Task: estimate the ωB97X-D3(BJ) result for MoO2F2 + HI → MoO2FI + HF (gas-phase protonolysis).
Answer: reacting Mo-F bond length in reactant 1 1.84 angstrom, Mayer bond order of the first reactant's reacting molybdenum–fluorine bond 0.82, Mo Hirshfeld charge (first reactant) 1.10 e, H–I bond length (reacting bond, second reactant) 1.61 angstrom and MBO of the reacting H–I bond in reactant 2 0.99

Task: estimate the r²SCAN+rVV10 result for NEt3 adsorbed on diamond(100)-(2×1), with one H on each dimer atom (intact molecule, surface coverage 0.99 nm^-2).
Answer: E_def,surf 0.00 eV, E_def(adsorbate) 0.02 eV, interaction energy of the deformed adsorbate and surface -0.51 eV and nonlocal dispersion contribution to the adsorption energy -0.42 eV

Task: estimate the PBEsol result for HfO2:Ce (Pca2₁, Ce on 9.38% of cation sites) (0 GPa, Hf29Ce3O64 quasirandom supercell, single configuration, single domain, 1-axis on the long axis, 3-axis on the polarization vector as defined from cubic fluorite) (remark: not checked against measurements).
Answer: piezoelectric coefficient e33 -1.46 C m⁻², piezoelectric coefficient e31 -1.44 C m⁻², piezoelectric coefficient e32 -1.33 C m⁻², piezoelectric coefficient e15 -0.17 C m⁻² and piezoelectric coefficient e24 0.69 C m⁻²

Q: What does PBEsol on HSE06 geometries give for Zn on Si's site in 4H-SiC in P63mc (4H polytype, charge -1, spin 1/2, on the hexagonal site of Si, about Cs symmetry, nucleus: Si with 4 C at 1.86 to 1.90 Å, 1.86 Å from the atom with the most spin, mean of 2 alike) (remark: a mean over unlike nuclei or directions; the isotropic part lacks core polarization)?
A: The ²⁹Si a_iso is 15.9 MHz and the A_dip(²⁹Si) (A∥ = A_iso + 2A_dip) is -0.71 MHz.

Q: What does ωB97X-D3(BJ) give for gaseous SnF(NH2)2⁺ (singlet, cation of: diamidofluorotin)?
A: The Sn partial atomic charge (Hirshfeld) is 1.07 e, the F partial atomic charge (Hirshfeld) is -0.22 e and the net charge of each amido ligand from Hirshfeld population analysis is 0.07 e.

Q: What does transition-state theory on HSE06-D3(BJ)//r²SCAN+rVV10 give for the reaction [C5H7O2]* + MoCp2H2 → H* + [C5H7O2]MoH(C5H5)2 (MoCp2H2 = bis(cyclopentadienyl)dihydridomolybdenum) at a full inhibitor layer of acetylacetone (enol) (bound by Hacac + NH2* → C5H7O2* + NH3; 3.4 per nm²) on amorphous Si3N4 with 4.3 NH2 and 4.3 NH per nm² (1.16 nm² cell, gas at 10 Pa) (remark: not checked against measurements; a structure isn't fully relaxed; from a constrained structure, not a true saddle; its edge-sharing tetrahedra may be unusually reactive; one patch of a glass that a learned potential made; the slab has a lower form; with estimated vibrations)?
A: The Arrhenius activation energy for reaction from the adsorbed state (250 °C) is 6.43 eV, the log10(k/s⁻¹) from the adsorbed state at 250 °C is -50.4 and the log10 of the reaction probability per surface collision at 250 °C is -61.9.

Task: estimate the r²SCAN + Boltzmann transport with a constant mean free path result for BaRhIn2 in Cmcm (r2SCAN structure, axes a < c < b) (remark: this method missed its lab check; the bands' parts of the mean Hall coefficient nearly cancel, so unequal scattering could change even its sign).
Answer: apparent Hall density at T = 295 K based on the magnitude of the average R_H 12.8 ×10²² cm⁻³ and μ_Hall/ℓ (T = 295 K, MFP ℓ in nm) 0.240 cm2/V·s

Task: estimate the r²SCAN+rVV10 result for wurtzite AlN with Be on 25% of the cation sites and Ge on 25% of the cation sites (stress-free, one quasi-random Al24Be12Ge12N48 cell).
Answer: crystallographic density 4.034 g/cm³, effective polar phonon frequency (⊥ c) 619 1/cm and effective IR-active phonon frequency for E ∥ c 594 1/cm